DFT results

fluorinated α-Al2O3(0001), with 10.2 F per nm², reaction Al* + 3 F* + 2 CH3OH(g) → Al vacancy + AlF(OCH3)2(g) + 2 HF(g) at a top Al atom (originally bonded to 3 F and 3 O), in a rebuilt form of the surface, 1.37 nm² cell / r2SCAN+rVV10 (remark: this method missed its lab check on which materials etch; the starting site has a lower form; the surface has many rebuilt forms, and lower ones may exist) / overall reaction energy per atom removed: 5.73 eV
phosphosilicate glass (P/Si molar ratio 0.125, simulated as Si₃₂P₄O₇₄), reaction Si-O + NH3 → Si-NH2 + H-O of one molecule with one Si-O bond, at a typical Si–O–Si linkage of 156°, breaking bond 1.61 Å, target Si bonded to 4 O, leaving O to 2 Si / transition-state theory on r2SCAN+rVV10 (remark: not checked against measurements; the glass is a bond-switching model; rough, as the saddle's unstable mode wasn't resolved; the attacked bond doesn't fully break; a higher saddle may lie on the way; no tunnelling or back reaction) / log10 of the prefactor in s⁻¹ (including the zero-point term, 900 °C): 11.7
gas-phase formation of NbH(CH₃)₃Cl and SiH₃SiH₂Cl from Nb(CH₃)₃Cl₂ and Si₂H₆ via ligand exchange / r2SCAN-D4//ωB97X-D3(BJ) (remark: not checked against measurements) / reaction enthalpy at 298 K: 87.7 kJ/mol
perovskite KTaO3, (001) film at -1% biaxial strain, space group P4mm, pseudocubic axes a ≤ b / PBEsol on r2SCAN+rVV10 geometries (remark: this method missed its lab check) / optical permittivity along a: 5.40 / optical permittivity along b: 5.40 / optical permittivity along c: 5.33
amorphous Ga-Zn-O with Ga:Zn = 1:2, Ga atom (bonded to 4 O; 2.28 Å from the defect) at interstitial H (charge -1; as a hydroxyl; nearest metals Ga at 2.3 Å, Ga at 2.5 Å, Ga at 2.6 Å, Zn at 3.1 Å and Zn at 3.1 Å) / r²SCAN (remark: not checked against measurements; a learned potential made the glass; metals trap two of the electrons, and in HSE06 such forms are almost never as stable as charge +1; without the cell's charged background, about 0.2 eV higher per unit of positive charge; with the core hole its sign may differ) / initial-state Ga 1s binding-energy shift (relative to its element's mean in the defect-free film): 0.40 eV / initial-state Ga 1s binding-energy shift (relative to the same atom without the defect): 0.07 eV
fluorine–chromium neutral-atom pair in isolation, lowest-energy state found, zero impact parameter, as a function of c.m. collision energy / scalar-relativistic MP2 (remark: not checked against measurements; less sure, as one determinant describes the pair poorly) / distance of closest approach (at 3000 eV): 0.2395 Å
amorphous In-Ga-Zn oxide (In:Ga:Zn = 1:1:2), O atom (neighbours Zn at 1.88 Å (which has 4 O), In at 2.13 Å (5 O), In at 2.26 Å (6 O), In at 2.48 Å (6 O)), defect-free, quenched sample 2 / LAK ΔSCF on r2SCAN geometries (remark: not checked against measurements; a learned potential made the glass) / core-level O 1s binding-energy shift (relative to its element's mean in the defect-free film): -0.46 eV
(0001) surface of β-Si₃N₄ bearing 6.0 OH and 6.0 NH per nm², after 6.0 OH per nm² were replaced by F, 1.50 nm² slab cell / r2SCAN+rVV10 (remark: from a provisional projection; the starting surface has a lower form) / mean ICOHP of the intact back bonds to N before the modification (surface Si bonded to 1 F of the added atoms): -8.18 eV / mean ICOHP of the intact back bonds to N after the modification (surface Si bonded to 1 F of the added atoms): -8.37 eV
B_i at the (110) twin boundary in NiSi (MnP structure), areal solute density 2.94 atoms/nm² / r2SCAN + Landauer transport (remark: this method missed its lab check on pure metals' clean boundaries; may not be converged) / specific resistance added to the clean boundary's: -0.1 fΩ m² / specific resistance: 1.07 fΩ m² / mean electron reflection probability: 39.4 % / Landauer conductance per area: 0.3668 ×10¹⁵ S/m²
amorphous Ga-Zn-O with Ga:Zn = 2:1, Ga atom (bonded to 4 O at 1.82 to 1.91 Å), melt-quench model no. 2, without defects / r2SCAN with semicore states (remark: such values missed their lab check; a learned potential made the glass) / quadrupole coupling C_Q of ⁷¹Ga: 24.6 MHz
bixbyite In2O3 [Ia-3], vacancy of In, charge -2, spin 1/2, on the In site with 6 O at a mean 2.19 Å, about C1 symmetry, nucleus: O with 4 In at 2.17 to 2.26 Å, 2.73 Å from the atom with the most spin / HSE06 (remark: this charge is never the stable one) / isotropic ¹⁷O hyperfine coupling a: -4.86 MHz / axial ¹⁷O hyperfine coupling b (A∥ = a + 2b): -8.82 MHz / quadrupole coupling eQVzz/h of ¹⁷O: 2.01 MHz / field-gradient asymmetry η: 0.74 / net spin on the atom (in its Voronoi cell): 0.047 electrons / net s spin on the atom (in its PAW sphere): 0.001 electrons
monoclinic HfO2 [P21/c], C on O's site, charge -1, spin 1/2, on the O site with 4 Hf at a mean 2.20 Å, about C1 symmetry, nucleus: O with 4 Hf at 2.13 to 2.27 Å, 2.66 Å from the atom with the most spin / HSE06 (remark: this charge is never the stable one) / net p spin on the atom (in its PAW sphere): 0.019 electrons
a-InGaZnO₄ at a low density of 5.24 g/cm³, O atom (bonded to 1 In and 2 Ga; 3.71 Å from the defect) at interstitial H (charge +1; as a hydroxyl; nearest metals Zn at 2.5 Å, In at 2.7 Å, Ga at 3.2 Å, Ga at 3.4 Å and Zn at 3.5 Å) / r²SCAN (remark: not checked against measurements; a learned potential made the glass; without the cell's charged background, about 0.2 eV higher per unit of positive charge; with the core hole its sign may differ) / initial-state O 1s binding-energy shift (relative to its element's mean in the defect-free film): 0.47 eV / initial-state O 1s binding-energy shift (relative to the same atom without the defect): 0.07 eV
H-terminated Si(001)-(2×1) under +3.0% biaxial strain, reaction Ge (second layer) + Si (top layer) → Ge (top layer) + Si (second layer) (direct exchange between the top two layers; the two bonded atoms swap places directly, with no adatom or vacancy to help), in-plane supercell area 2.51 nm² / HSE06-D3(BJ)//r2SCAN+rVV10 with a ωB97M-V cluster correction (remark: not checked against measurements) / reaction energy: 0.16 eV
H-transfer step from adsorbed RuH(PF₂)(PF₃)₂ to the Ru(0001) surface, RuH(PF₂)(PF₃)₂* → Ru(PF₂)(PF₃)₂* + H* / optB88-vdW//rev-vdW-DF2 (remark: the same calculation in rev-vdW-DF2 missed its lab check) / activation barrier from the adsorbed reactant: 0.26 eV
gas-phase dissociative electron attachment e⁻ + SiH2Me2 → SiH2Me + CH3⁻ / CCSD(T)//ωB97X-D3(BJ) (remark: not checked against measurements) / thermochemical threshold energy at 0 K: 3.76 eV
adsorbate-free Mo (110) facet, C atom (bonded to H and 2 C, and to Mo of the surface; C-C 1.43 to 1.45 Å, C-surface Mo 2.53 Å; one of 3 alike) of intact adsorbed benzaldehyde, θ = 0.89 nm⁻² / r2SCAN ΔSCF on r2SCAN+rVV10 geometries (remark: not checked against measurements) / core-level C 1s binding-energy shift (relative to C bonded to H and 2 C in gaseous benzaldehyde, 1.38 and 1.40 Å from its heavy neighbours, after adding the adsorbate-free surface's work function): -1.38 eV / initial-state part of the C 1s shift (relative to C bonded to H and 2 C in gaseous benzaldehyde, 1.38 and 1.40 Å from its heavy neighbours, after adding the adsorbate-free surface's work function): 1.43 eV / final-state (screening) part of the C 1s shift (relative to C bonded to H and 2 C in gaseous benzaldehyde, 1.38 and 1.40 Å from its heavy neighbours, after adding the adsorbate-free surface's work function): -2.81 eV
α phase of the clean GaAs(001)-c(4×4) surface, neutral P atom on As's site, in-plane supercell area 1.28 nm² / r2SCAN+rVV10 / mean length of the P atom's bonds to the host (in the sixth atomic layer): 2.38 Å / mean length of the P atom's bonds to the host (in the eighth atomic layer): 2.38 Å
the reaction CF2O* → CF2* + O* on W(110) / harmonic transition-state theory on rev-vdW-DF2 (remark: this method missed its lab check on barriers) / log10 of the forward rate constant in s⁻¹ (200 °C): 12.7 / log10 of the forward rate constant in s⁻¹ (300 °C): 12.7 / log10 of the forward rate constant in s⁻¹ (400 °C): 12.8 / log10 of the backward rate constant in s⁻¹ (300 °C, per site at unit coverages): 1.4 / log10 of the reaction probability per collision from the gas (300 °C): 0.0
gas-phase oxidative addition MoCp2 + CH4 → MoH(CH3)Cp2 / r2SCAN-D4//ωB97X-D3(BJ) (remark: the same calculation in ωB97M-V missed its lab check on transition metals' reaction enthalpies) / reaction enthalpy at 298 K: -25.0 kJ/mol
LaPdPb [P6̄2m], r2SCAN-optimized geometry / HSE06 / ballistic conductance per area (across the (0001) plane): 0.237 ×10¹⁵ S/m² / ballistic conductance per area (across the (10-10) plane): 0.136 ×10¹⁵ S/m² / ballistic conductance per area (across the (11-20) plane): 0.136 ×10¹⁵ S/m² / ballistic conductance per area (across the (10-11) plane): 0.226 ×10¹⁵ S/m²
antiperovskite La₃PbC, r2SCAN-optimized geometry / r²SCAN / product ρλ of resistivity and mean free path (constant mean free path): 24.9 ×10⁻¹⁶ Ω m²
amorphous In-Zn-O with In:Zn = 5:1, In atom (bonded to 5 O; 3.50 Å from the defect) at interstitial H (charge -1; as H on metal; nearest metals In at 1.9 Å, In at 2.0 Å, In at 2.2 Å, In at 3.2 Å and Zn at 3.3 Å) / r²SCAN (remark: such values missed their lab check, which had only other elements; a learned potential made the glass; usually not the lowest form at this charge) / quadrupole coupling C_Q of ¹¹⁵In: -319 MHz / field-gradient asymmetry η: 0.73
GaN (P63mc) at a doping level of 2.7×10²¹ cm⁻³ (6.25% substitution of Ga by Mg), periodically repeated neutral dopants, lattice constants fixed at the undoped r2SCAN values, no SOC / TASK on r2SCAN geometries (remark: not checked against measurements) / dopant scattering potential for holes (rms matrix element times cell volume, between states 0.61 Å⁻¹ apart and 0.17 eV from the band edge): 19 eV Å³